## an O vacancy near the interface of amorphous Al2O3 on amorphous InGa3Zn2O8, 0.4 Å into the amorphous Al2O3 from interface 2, at a site bonded to 2 Al + 1 Ga + 1 In
HISS results
remark: one site in one model; one charge is only metastable; includes a wider rearrangement of the stack; not converged with the cell's size; a lower structure may be missing; the same calculation in HSE06 missed its lab check
transition level above valence band of amorphous InGa3Zn2O8 (+2/+1): 5.54 eV